Simulation summary

When the Al_Cu–P_Cu defect pair in copper in #225 (cell with 108 lattice sites, actual separation 2.71 Å, nominal site separation 2.53 Å, 4 mutual host neighbours) is calculated with DFT-r2SCAN, the relaxation volume change ΔV_rel on pairing is 0.4 Å3, the maximum host-atom displacement is 0.04 Å, the Bader charge on Al is 1.76 e, the shortest Al-Cu interatomic distance is 2.51 Å, the displacement of Al from the ideal lattice site is 0.06 Å and the Bader charge on P is -0.68 e.